Task: estimate the HISS result for a V_O–H complex near the a-Al2O3/β-Ga2O3(-201) interface (0.7 Å from interface 2 on the amorphous Al2O3 side) (remark: one site in one model; shallow levels aren't counted; the passivant doesn't stay bonded at the defect; its depth differs with its charge).
Answer: stable charge with the Fermi level at the VBM of β-Ga2O3 3 e and stable charge with the Fermi level at the CBM of β-Ga2O3 1 e